Calculated properties

r2SCAN predicts that rhombohedral Zr3Hf2CN4 [R-3m, #166] (+0.5% biaxial strain parallel to (0001)) has an electronic DOS in a window of about ±0.2 eV centered on the Fermi energy of 0.311 states/eV per atom, an elastic strain energy of 0.812 meV atom⁻¹ and a mean in-plane stress σ_∥ (positive = tensile) of 2.435 GPa.

PBEsol gives Ga8SnGeO16 [P-1] (-3% biaxial strain in the (010) plane) a volume per atom of 11.0 Å^3/atom.

PBE gives monoclinic SnGeBi2Sb2Se8 [P2, #3] a heat of formation of -0.24 eV/atom.

PBEsol predicts that rocksalt indium(III) nitride (-1.5% biaxial strain parallel to (001)) has an elastic strain energy of 6.083 meV atom⁻¹ and a mean in-plane stress σ_∥ (positive = tensile) of -5.091 GPa.

PBEsol gives tetragonal SnTiSr2O6 [P4/mmm, #123] a heat of formation of -2.75 eV/atom.

PBEsol+U predicts that orthorhombic TiSiO4 (titanium orthosilicate) [Cmmm, #65] (using the SnSiO4 cell parameters) has a computed min. direct gap of 1.344 eV.

PBE predicts that rhombohedral Al10CoTa [R-3, #148] has a volume per atom of 15.5 Å^3/atom.

HSE06@PBE predicts that a sheet of PtSe2 (platinum diselenide) (using the PtS2 cell parameters) has an electron affinity of 4.08 eV.

PBEsol predicts that trigonal BaZrS3 (barium zirconium sulfide) [P3m1, #156] has a heat of formation of -1.64 eV/atom.

rev-vdW-DF2 gives trigonal BiGaInCl [P3m1, #156] (using the InGaSbCl cell parameters) an avg. NN distance r_NN of 2.784 angstrom and an average distance from the Bi site to its 3 nearest neighbors of 2.951 angstrom.

PBEsol predicts that hexagonal InC [P6_3mc, #186] (using the InN cell parameters) has an electronic DOS in a window of about ±0.2 eV centered on the Fermi energy of 0.760 states/eV per atom and an average Fermi velocity of 4.470 10⁵ m/s.

PBE predicts that Li2GaAlGe2 [R3m] has an a of 4.273 angstrom, a unit-cell edge length c of 20.91 angstrom, a density of 3.856 g/cm^3 and an avg. NN distance r_NN of 2.608 angstrom.